Simulation summary

PET-MAD-S 1.6 (machine-learned potential) predicts that GaAl2PSb2 (Imm2) (remark: without LO-TO splitting) has a highest-frequency Γ mode without LO–TO splitting of 412 cm-1.
HSE predicts that ScCsSe2 (No. 160) has an atomic volume of 29.3 Å³ per atom.